Calculated properties

transition-state theory on ωB97M-V//r2SCAN+rVV10 run on hydroxylated monoclinic ZrO2(-111), with 4.5 bridging OH per nm², reaction O-H* + Hf(NMe2)4 → O-Hf(NMe2)3* + HNMe2 (Hf(NMe2)4 = tetrakis(dimethylamido)hafnium) at a full inhibitor layer of butylphosphonic acid (bound by BuPO3H2 + OH* → PC4H10O3* + H2O; 4.5 per nm²), less one molecule per cell,, 1.33 nm² cell, gas at 10 Pa (remark: not checked against measurements; a higher saddle may lie on the way; an unconfirmed saddle; the reference layer relaxed to a lower form; the separated products may be too high; with estimated vibrations) finished: log10 of the net turnover frequency in s⁻¹ at 150 °C, neglecting competing reactions = -17.5, log10 of the net turnover frequency in s⁻¹ at 250 °C, neglecting competing reactions = -15.7, log10 of the net turnover frequency in s⁻¹ at 350 °C, neglecting competing reactions = -14.5
transition-state theory on ωB97M-V//r2SCAN+rVV10 run on non-crystalline SiO₂ with 4.1 surface OH groups per square nanometer, reaction O-[C3H9Si]* + Hf(OiPr)4 → O-Hf(OiPr)3* + [C3H9Si]OiPr (Hf(OiPr)4 = tetraisopropoxohafnium) at a full inhibitor layer of (dimethylamino)trimethylsilane (bound by SiMe3(NMe2) + H* → SiC3H9* + C2H7N; 2.8 per nm²), less one molecule per cell,, 1.45 nm² supercell, gas pressure 10 Pa (remark: not checked against measurements; crowded by its periodic images; from a constrained structure, not a true saddle; one patch of a glass that a learned potential made; the slab has a lower form; the top may be a constrained point on the way into the layer; with estimated vibrations) finished: log10 of the net turnover frequency in s⁻¹ at 150 °C, neglecting competing reactions = 0.2, log10 of the net turnover frequency in s⁻¹ at 250 °C, neglecting competing reactions = -0.8, log10 of the net turnover frequency in s⁻¹ at 350 °C, neglecting competing reactions = -1.5
transition-state theory on r2SCAN+rVV10 run on bare (110) face of molybdenum, reaction Mo(PhEt)2 → C16H19Mo* + H* (by C-H scission; Mo(PhEt)2 = bis(ethylbenzene)molybdenum) at a full inhibitor layer of acetylacetone (enol) (bound by Hacac → C5H7O2* + ½ H2; 3.3 per nm²), less one molecule per cell,, 1.54 nm² supercell, gas pressure 10 Pa (remark: not checked against measurements; assumes that the H is carried off; with estimated vibrations) finished: log10 of the net turnover frequency in s⁻¹ at 150 °C, neglecting competing reactions = 1.0, log10 of the net turnover frequency in s⁻¹ at 250 °C, neglecting competing reactions = 0.4, log10 of the net turnover frequency in s⁻¹ at 350 °C, neglecting competing reactions = 0.0
transition-state theory on HSE06-D3(BJ)//r2SCAN+rVV10 run on a-Si₃N₄ with 4.3 NH₂/nm² and 4.3 NH/nm², reaction N-H* + MoO2Cl2 → N-MoO2Cl* + HCl at a full inhibitor layer of pinacolborane (bound by HBpin + H* → BC6H12O2* + H2; 1.7 per nm²), 1.16 nm² supercell, gas pressure 10 Pa (remark: not checked against measurements; an unconfirmed saddle; its edge-sharing tetrahedra may be unusually reactive; one patch of a glass that a learned potential made; the slab has a lower form; with estimated vibrations) finished: log10 of the net turnover frequency in s⁻¹ at 250 °C, neglecting competing reactions = -4.1, log10 of the net turnover frequency in s⁻¹ at 400 °C, neglecting competing reactions = -3.5, log10 of the net turnover frequency in s⁻¹ at 550 °C, neglecting competing reactions = -3.1
transition-state theory on optB88-vdW//r2SCAN+rVV10 run on non-crystalline HfO₂ with 6.7 surface OH groups per square nanometer, reaction [CH3S]* + HfCp(NMe2)3 → NMe2* + [CH3S]Hf(C5H5)(NMe2)2 (HfCp(NMe2)3 = (cyclopentadienyl)tris(dimethylamido)hafnium) at a full inhibitor layer of methanethiol (bound by MeSH + OH* → CH3S* + H2O; 3.3 per nm²), less one molecule per cell,, 1.19 nm² supercell, gas pressure 10 Pa (remark: not checked against measurements; one patch of a glass that a learned potential made; with estimated vibrations) finished: log10 of the net turnover frequency in s⁻¹ at 150 °C, neglecting competing reactions = -4.8, log10 of the net turnover frequency in s⁻¹ at 250 °C, neglecting competing reactions = -4.0, log10 of the net turnover frequency in s⁻¹ at 350 °C, neglecting competing reactions = -4.2
transition-state theory on r2SCAN+rVV10 run on bare W(110), reaction HfCp(NMe2)3 → C11H22HfN3* + H* (by C-H scission; HfCp(NMe2)3 = (cyclopentadienyl)tris(dimethylamido)hafnium) at a full inhibitor layer of aniline (bound by aniline → C6H6N* + ½ H2; 2.0 per nm²), 1.48 nm² cell, gas at 10 Pa (remark: not checked against measurements; assumes that the H is carried off; its electronic state is in doubt; with estimated vibrations) finished: log10 of the net turnover frequency in s⁻¹ at 150 °C, neglecting competing reactions = 0.2, log10 of the net turnover frequency in s⁻¹ at 250 °C, neglecting competing reactions = -1.2, log10 of the net turnover frequency in s⁻¹ at 350 °C, neglecting competing reactions = -2.1
transition-state theory on r2SCAN+rVV10 run on Si(100) (2×1) reconstructed surface with every dimer atom capped by one H, reaction MoCl5 → MoCl4* + Cl* (opening one of the surface's Si-Si bonds), 1.18 nm² supercell, gas pressure 10 Pa (remark: this method missed its lab check on sticking probabilities; a lower path may exist; the product can fall back, so it assumes a further step that takes 1 s; with estimated vibrations) finished: log10 of the net turnover frequency in s⁻¹ at 150 °C, neglecting competing reactions = -6.7, log10 of the net turnover frequency in s⁻¹ at 250 °C, neglecting competing reactions = -7.8, log10 of the net turnover frequency in s⁻¹ at 350 °C, neglecting competing reactions = -8.7, log10 of the net turnover frequency in s⁻¹ at 450 °C, neglecting competing reactions = -9.4
transition-state theory on rev-vdW-DF2//r2SCAN+rVV10 run on non-crystalline Al₂O₃ with 7.2 surface OH groups per square nanometer, reaction Mo(CO)6 → Mo(CO)5* + CO at a full inhibitor layer of aniline (bound by aniline + OH* → C6H6N* + H2O; 4.5 per nm²), less one molecule per cell,, 1.11 nm² supercell, gas pressure 10 Pa (remark: not checked against measurements; no saddle was found; one patch of a glass that a learned potential made; the products lie above the transition state; the slab has a lower form; with estimated vibrations) finished: log10 of the net turnover frequency in s⁻¹ at 150 °C, neglecting competing reactions = -27.0, log10 of the net turnover frequency in s⁻¹ at 250 °C, neglecting competing reactions = -21.8, log10 of the net turnover frequency in s⁻¹ at 350 °C, neglecting competing reactions = -18.3
transition-state theory on rev-vdW-DF2//r2SCAN+rVV10 run on bare (0001) face of ruthenium, reaction RuO4 → RuO3* + O* at a full inhibitor layer of acetylacetone (enol) (bound by Hacac → C5H7O2* + ½ H2; 2.5 per nm²), 1.57 nm² supercell, gas pressure 10 Pa (remark: not checked against measurements; its electronic state is in doubt; the inhibitors move aside, over an unknown barrier; with estimated vibrations) finished: log10 of the net turnover frequency in s⁻¹ at 150 °C, neglecting competing reactions = 4.3, log10 of the net turnover frequency in s⁻¹ at 250 °C, neglecting competing reactions = 4.3, log10 of the net turnover frequency in s⁻¹ at 350 °C, neglecting competing reactions = 4.2
transition-state theory on r2SCAN+rVV10 run on bare Cu(111), reaction Hf(NMe2)4 → Hf(NMe2)3* + NMe2* (Hf(NMe2)4 = tetrakis(dimethylamido)hafnium) at a full inhibitor layer of methanethiol (bound by MeSH → CH3S* + ½ H2; 6.1 per nm²), 1.48 nm² cell, gas at 10 Pa (remark: not checked against measurements; a product has no bond to the surface, and might desorb; a surface atom is drawn up, over an unknown barrier; an unconfirmed saddle; other bonds change too; the product can fall back, so it assumes a further step that takes 1 s; with estimated vibrations) finished: log10 of the net turnover frequency in s⁻¹ at 150 °C, neglecting competing reactions = -34.1, log10 of the net turnover frequency in s⁻¹ at 250 °C, neglecting competing reactions = -31.1, log10 of the net turnover frequency in s⁻¹ at 350 °C, neglecting competing reactions = -29.0
transition-state theory on r2SCAN+rVV10 run on amorphous TiO2 with 4.1 OH per nm², reaction Ru(C6H6)(chd) → Ru(C6H6)* + chd (Ru(C6H6)(chd) = (benzene)(1,3-cyclohexadiene)ruthenium), 1.46 nm² cell, gas at 10 Pa (remark: this method missed its lab check on sticking probabilities; a higher saddle may lie on the way; a lower path may exist; an upper limit; its electronic state is in doubt; one patch of a glass that a learned potential made; other bonds change too; with estimated vibrations) finished: log10 of the net turnover frequency in s⁻¹ at 150 °C, neglecting competing reactions = -13.9, log10 of the net turnover frequency in s⁻¹ at 250 °C, neglecting competing reactions = -10.8, log10 of the net turnover frequency in s⁻¹ at 350 °C, neglecting competing reactions = -8.7, log10 of the net turnover frequency in s⁻¹ at 450 °C, neglecting competing reactions = -7.2
transition-state theory on optB88-vdW//r2SCAN+rVV10 run on clean TiN (100) facet, reaction [C4H10O3P]* + Ru(chd)(CO)3 → [C4H10O3P]Ru(chd)(CO)2* + CO (Ru(chd)(CO)3 = tricarbonyl(1,3-cyclohexadiene)ruthenium) at a full inhibitor layer of butylphosphonic acid (bound by BuPO3H2 → PC4H10O3* + ½ H2; 5.6 per nm²), less one molecule per cell,, 1.78 nm² supercell, gas pressure 10 Pa (remark: not checked against measurements; from a constrained structure, not a true saddle; the final products' energy is unknown; with estimated vibrations) finished: log10 of the net turnover frequency in s⁻¹ at 150 °C, neglecting competing reactions = -46.8, log10 of the net turnover frequency in s⁻¹ at 250 °C, neglecting competing reactions = -38.4, log10 of the net turnover frequency in s⁻¹ at 350 °C, neglecting competing reactions = -32.7
transition-state theory on optB88-vdW//r2SCAN+rVV10 run on Cu₂O(100) with bridging OH at an areal density of 5.6/nm², standing in for copper's native oxide, reaction Ru(EtCp)(dmpd) → C14H19Ru* + H* (by C-H scission; Ru(EtCp)(dmpd) = (2,4-dimethylpentadienyl)(ethylcyclopentadienyl)ruthenium), 1.43 nm² supercell, gas pressure 10 Pa (remark: r2SCAN+rVV10 missed its lab check on sticking probabilities; a by-product's leaving isn't counted; crowded by its periodic images; the product can fall back, so it assumes a further step that takes 1 s; with estimated vibrations) finished: log10 of the net turnover frequency in s⁻¹ at 150 °C, neglecting competing reactions = -15.3, log10 of the net turnover frequency in s⁻¹ at 250 °C, neglecting competing reactions = -15.2, log10 of the net turnover frequency in s⁻¹ at 350 °C, neglecting competing reactions = -15.2, log10 of the net turnover frequency in s⁻¹ at 450 °C, neglecting competing reactions = -15.1
transition-state theory on HSE06-D3(BJ)//r2SCAN+rVV10 run on non-crystalline Ta₂O₅ with 4.7 surface OH groups per square nanometer, reaction [C5H7O2]* + Hf(NMe2)4 → NMe2* + [C5H7O2]Hf(NMe2)3* (Hf(NMe2)4 = tetrakis(dimethylamido)hafnium) at a full inhibitor layer of acetylacetone (enol) (bound by Hacac + OH* → C5H7O2* + H2O; 3.1 per nm²), 1.27 nm² supercell, gas pressure 10 Pa (remark: not checked against measurements; a product has no bond to the surface, and might desorb; an unconfirmed saddle; one patch of a glass that a learned potential made; other bonds change too; the slab has a lower form; with estimated vibrations) finished: log10 of the net turnover frequency in s⁻¹ at 150 °C, neglecting competing reactions = -21.2, log10 of the net turnover frequency in s⁻¹ at 250 °C, neglecting competing reactions = -18.4, log10 of the net turnover frequency in s⁻¹ at 350 °C, neglecting competing reactions = -16.6